HISS gives Sr on Hf's site next to a vacancy of O in monoclinic HfO2 in P21/c (on the O site with 3 Hf neighbours at a mean 2.08 Å, net spin 0 μB at charge +2 and 1 μB at charge +1, in a metastable form at charge +1) (remark: one charge is never the lowest (negative U); from an extrapolated curve; such barriers missed their lab check, and real ones can be far lower) a classical capture barrier from the configuration-coordinate curves (electron capture at charge +2) of 0.10 eV.

HISS predicts that Mg on Al's site next to interstitial H in wurtzite AlN in P63mc (net spin 1 μB at charge -1 and 0 μB at charge -2) (remark: one charge is never the lowest (negative U); the pair isn't bound at some charges; such barriers missed their lab check, and real ones can be far lower) has a classical capture barrier from the configuration-coordinate curves (electron capture at charge -1) of 0.39 eV, a Marcus capture barrier (electron capture at charge -1) of 0.51 eV and a Marcus capture barrier (hole capture at charge -2) of 0.49 eV.